Computed values

the reaction CH3CH2OH* → CH2CH2OH* + H* on Ru(0001) precovered with 0.6 cymene per nm², 1.59 nm² cell, cymene: p-cymene
functional: rev-vdW-DF2
remark: this method missed its lab check on clean surfaces' barriers
transition-state energy relative to the adsorbed reactant: 0.67 eV
reverse reaction barrier with respect to separately adsorbed products: 0.79 eV